| formula | space group | system | method | remark | result |
|---|---|---|---|---|---|
| cubic RhAl (rhodium aluminide) | Pm-3m, cubic | solute Sn atoms, rich limits from the elemental reference phases or the onset of spontaneous vacancy formation, neglecting secondary compound phases | optB86b-vdW on r2SCAN geometries | the same calculation in r2SCAN missed its lab check | equilibrium activation energy of diffusion by Al vacancies, from its most stable site (Rh-rich) 1.69 eV; equilibrium activation energy of diffusion by Al vacancies, from its most stable site (Al-rich) 3.42 eV |
| cubic AuAl₂ (purple plague) | Fm-3m, cubic | solute Pd atoms, rich limits from the elemental reference phases or the onset of spontaneous vacancy formation, neglecting secondary compound phases | optB86b-vdW on r2SCAN geometries | the same calculation in r2SCAN missed its lab check | equilibrium activation energy of diffusion by Al vacancies, from its most stable site (Au-rich) 2.25 eV; equilibrium activation energy of diffusion by Al vacancies, from its most stable site (Al-rich) 4.89 eV |
| cubic RuAl (ruthenium aluminide) | Pm-3m, cubic | solute K atoms, rich limits from the elemental reference phases or the onset of spontaneous vacancy formation, neglecting secondary compound phases | optB86b-vdW on r2SCAN geometries | the same calculation in r2SCAN missed its lab check; this route is in doubt | equilibrium activation energy of diffusion by Al vacancies, from its most stable site (Ru-rich) 5.31 eV; equilibrium activation energy of diffusion by Al vacancies, from its most stable site (Al-rich) 9.09 eV |
| cubic ScAl | Pm-3m, cubic | solute Pd atoms, rich limits from the elemental reference phases or the onset of spontaneous vacancy formation, neglecting secondary compound phases | r2SCAN | this method missed its lab check; this route is in doubt | equilibrium activation energy of diffusion by Al vacancies, from its most stable site (Sc-rich) 3.03 eV; equilibrium activation energy of diffusion by Al vacancies, from its most stable site (Al-rich) 4.84 eV |
| cubic PtAl₂ (platinum dialuminide) | Fm-3m, cubic | solute Sn atoms, rich limits from the elemental reference phases or the onset of spontaneous vacancy formation, neglecting secondary compound phases | PBEsol on r2SCAN geometries | the same calculation in r2SCAN missed its lab check | equilibrium activation energy of diffusion by Al vacancies, from its most stable site (Pt-rich) 1.99 eV; equilibrium activation energy of diffusion by Al vacancies, from its most stable site (Al-rich) 3.90 eV |
| cubic Al₃Sc (scandium trialuminide) | Pm-3m, cubic | solute Ca atoms, rich limits from the elemental reference phases or the onset of spontaneous vacancy formation, neglecting secondary compound phases | RPBE on r2SCAN geometries | the same calculation in r2SCAN missed its lab check | equilibrium activation energy of diffusion by Al vacancies, from its most stable site (Al-rich) 4.56 eV; equilibrium activation energy of diffusion by Al vacancies, from its most stable site (Sc-rich) 1.64 eV |
| cubic OsAl | Pm-3m, cubic | solute Re atoms, rich limits from the elemental reference phases or the onset of spontaneous vacancy formation, neglecting secondary compound phases | RPBE on r2SCAN geometries | the same calculation in r2SCAN missed its lab check | equilibrium activation energy of diffusion by Al vacancies, from its most stable site (Os-rich) 6.71 eV; equilibrium activation energy of diffusion by Al vacancies, from its most stable site (Al-rich) 8.37 eV |
| tetragonal CuAl₂ (copper dialuminide) | I4/mcm, tetragonal | solute Cd atoms, rich limits from the elemental reference phases or the onset of spontaneous vacancy formation, neglecting secondary compound phases | RPBE on r2SCAN geometries | the same calculation in r2SCAN missed its lab check; this route is in doubt | equilibrium activation energy of diffusion by Al vacancies, from its most stable site (Cu-rich) 1.51 eV; equilibrium activation energy of diffusion by Al vacancies, from its most stable site (Al-rich) 1.74 eV |